CdIn2GeAs4 (I-42m), hydrogen interstitial by r2SCAN+rVV10 with HSE06 band edges -> (0/+) thermodynamic transition level above the valence band edge 0.46 eV, (0/+) thermodynamic transition level below the conduction band edge 0.00 eV
monoclinic HfO2 (P21/c), substitutional silicon impurity at the hafnium site next to a substitutional lutetium impurity at the hafnium site by DFT-HSE06 (remark: some electrons of Lu_Hf–Si_Hf(-2) may be the host's own; some electrons of Lu_Hf–Si_Hf(-3) may be the host's own) -> (3-/2-) thermodynamic transition level above the valence band edge 5.25 eV, (3-/2-) thermodynamic transition level below the conduction band edge 0.44 eV